Computed values

## AlH2* on Al3Ta(110) (Al-terminated) with 17.9 Ta per nm² pre-adsorbed, periodic surface cell of 1.4 square nanometres
rev-vdW-DF2 results
remark: this method missed its lab check on clean surfaces; an adsorbed state may be short-lived
ΔE_form with Al(s) and H2(g) as reference states: -2.24 eV
change in adsorption energy relative to the clean surface (positive = weaker binding): -2.10 eV

## molybdenum cyclo[CCHCHCHCH] species on Si-terminated Mo5Si3(110)
rev-vdW-DF2 results
remark: this method missed its lab check
energy of formation from Mo(s), CH4(g) and H2(g): 5.33 eV

## Hf-on-Ga substitutional defect near the amorphous HfO2/amorphous InGa3Zn2O8 heterointerface, 1.3 Å into the amorphous InGa3Zn2O8 from interface 1, at a site bonded to 5 O, Fermi level at the VBM of amorphous InGa3Zn2O8, against hcp Hf and α-Ga
HSE06 hybrid DFT results
remark: one site in one model; includes a wider rearrangement of the stack; not converged with the cell's size; a hybrid's energy for a metal is a doubtful reference; not checked against measurements
ΔEf, charge state +1: -7.75 eV

## chlorine substituting for oxygen in amorphous indium gallium zinc oxide (In:Ga:Zn = 3:1:1), O site with O–In bonds of 2.06, 2.06 and 2.17 Å before defect formation, εF at the CBM, μ = ½E(Cl2) and ½E(O2)
HSE06 hybrid DFT results
remark: a learned potential made the glass; not checked against measurements; one site in one model
ΔEf (charge +1): 0.78 eV

## adsorbed SiH3SiHSiH3 on the Si-terminated (111) surface of C54-phase TiSi2 at a C6H6 precoverage of 1.7 nm⁻², periodic surface cell of 1.82 square nanometres
RPBE//rev-vdW-DF2 results
remark: the same calculation in rev-vdW-DF2 missed its lab check on clean surfaces; an adsorbate has partly split
E_f (vs. SiH4(g), H2(g)): 0.45 eV

## molecular N2 at an interstitial site in a-In-Zn-O (In:Zn atomic ratio 1:3), adjacent to a void, where the 0 charge state is an intact N2 molecule with one N coordinated to no cation and the other to Zn at 2.27 Å, EF at the conduction band edge, with respect to gaseous N2
HSE06 (relaxed in HSE06) results
remark: a learned potential made the glass; not checked against measurements; without dispersion; one site in one model
ΔEf (charge 0): 1.48 eV

## interstitial O near the interface of HfO2/SiO2 on Si(110), 4.0 Å into the amorphous HfO2 from interface 3, the second interface of SiO2 with HfO2, bonded to 2 Hf + 1 O at charge 0, bonded to 3 Hf at charge -2, Fermi level at the VBM of Si, against O2 molecules
HISS results
remark: one site in one model; the defect moves or rebonds away from this site; its depth differs with its charge; not checked against measurements
ΔEf, charge state -2: -2.16 eV

## a-In-Sc-O (In:Sc = 5:1) containing an H_i defect, averaged over sites, Fermi level at EC, chemical potential from ½H2
HSE06 (relaxed in HSE06) results
remark: a learned potential made the glass; not checked against measurements
ΔEf (charge +1): -0.81 eV
E_f (q = -1, hydride only at q = -1): 1.13 eV

## SiH2I adsorbed on Si-terminated CoSi2(111) precovered with 5.4 Co per nm², 1.12 nm² cell
rev-vdW-DF2 results
remark: this method missed its lab check on clean surfaces
formation energy (gas-phase references: SiH4, HI, H2): -3.57 eV
change in adsorption energy relative to the clean surface (positive = weaker binding): -1.76 eV

## substitutional Ga on the Si site near the interface of Si3N4 on the polar faces of GaN, 4.0 Å into the amorphous Si3N4 from interface 1, the Ga face, (0001), of GaN against Si3N4, at a site bonded to 4 N, Fermi level at the VBM of GaN, against α-Ga and Si
r2SCAN meta-GGA results
remark: one site in one model; not checked against measurements
ΔEf, charge state 0: 5.11 eV
ΔEf, charge state -1: 4.37 eV

## Si monovacancy in the vicinity of the Si0.5Ge0.5(001)/SiO2 interface with Si0.5Ge0.5 biaxially strained to the Si lattice parameter, 0.9 Å into the Si0.5Ge0.5 from interface 1, at a site bonded to 1 Ge + 2 O + 1 Si, Fermi level at the VBM of Si0.5Ge0.5, against Si
HISS results
remark: one site in one model; not checked against measurements
ΔEf, charge state -2: 4.12 eV

## atomic N adsorbed on Sc/Si-terminated ScSi(010) (axes c < a < b)
optB88-vdW//rev-vdW-DF2 results
remark: the same calculation in rev-vdW-DF2 missed its lab check; a site beneath the surface is lower
E_f (vs. NH3(g), H2(g)): -0.23 eV